When In5Ga2P5As2 [R3m, #160] is calculated with RS-DDH, the computed band gap is 0.71 eV.
As measured, AgAlO2 (β, cristobalite type) has a band gap of 2.95 eV. We ran M06-2X on AgAlO2 [P63/mmc] and found that its computed band gap is 6.49 eV.